- ordered Hf<sub>0.5</sub>Zr<sub>0.5</sub>O<sub>2</sub> [P2<sub>1</sub>, No. 4], Ag incorporated on the Hf sublattice, an ordered alloy: r2SCAN meta-GGA silver Bader net charge at a total defect charge of +1 1.46 e, silver Bader net charge at a total defect charge of 0 1.35 e, silver Bader net charge at a total defect charge of -1 1.24 e, silver Bader net charge at a total defect charge of -2 1.05 e, silver Bader net charge at a total defect charge of -3 0.70 e
- Zn2SnO4 [P4122], interstitial Ag: r2SCAN meta-GGA (remark: the guest may have taken a host atom's site; this charge state isn't settled) silver Bader net charge at a total defect charge of +3 1.18 e
- 2H-MoTe2 [P63/mmc], Ag on Mo's site: r2SCAN+rVV10 silver Bader net charge at a total defect charge of +1 0.03 e, silver Bader net charge at a total defect charge of 0 0.04 e, silver Bader net charge at a total defect charge of -1 0.07 e, silver Bader net charge at a total defect charge of -2 0.04 e